First-principles data

gas-phase ion-pair formation e⁻ + Si2Me6 → SiMe2(SiMe3)⁺ + CH3⁻ + e⁻ | CCSD(T)//ωB97X-D3(BJ) (remark: not checked against measurements) | thermodynamic threshold (T = 0 K) 9.82 eV
gas-phase dissociative electron attachment e⁻ + EtOH → OEt⁻ + H, parent molecule: ethanol | PBE0-D3(BJ)//ωB97X-D3(BJ) (remark: not checked against measurements) | thermodynamic threshold (T = 0 K) 2.70 eV
gas-phase dissociative ionization e⁻ + AlH(NMe2) → Al(NMe2)⁺ + H + 2 e⁻ | B2GP-PLYP-D3(BJ)//ωB97X-D3(BJ) (remark: not checked against measurements) | thermodynamic threshold (T = 0 K) 9.53 eV
Ga⁻ + SH channel in DEA to Ga(SH) in the gas phase | ωB97M-V//ωB97X-D3(BJ) (remark: not checked against measurements; an atom's spin-orbit lowering may be too small) | thermodynamic threshold (T = 0 K) 3.36 eV
the gas-phase dissociative electron attachment e⁻ + ScMe2 → ScMe + CH3⁻ | ωB97M-V//ωB97X-D3(BJ) (remark: not checked against measurements; spin-contaminated) | thermodynamic threshold (T = 0 K) 2.48 eV
gas-phase ion-pair formation e⁻ + Ir(MeCp)(CO)2 → Ir(CO)2⁻ + MeCp⁺ + e⁻ | PBE0-D3(BJ)//ωB97X-D3(BJ) (remark: not checked against measurements; a ground state's spin is unsure) | thermodynamic threshold (T = 0 K) 9.96 eV
gas-phase dipolar dissociation e⁻ + Rh(C₂H₄)₂ → Rh(C₂H₄)⁻ + C₂H₄⁺ + e⁻ | r2SCAN-D4//ωB97X-D3(BJ) (remark: not checked against measurements) | thermodynamic threshold (T = 0 K) 11.16 eV
gas-phase dissociative ionization e⁻ + GaMe2(NMe3) → GaMe2 + NMe3⁺ + 2 e⁻ | B2GP-PLYP-D3(BJ)//ωB97X-D3(BJ) (remark: not checked against measurements) | thermodynamic threshold (T = 0 K) 8.50 eV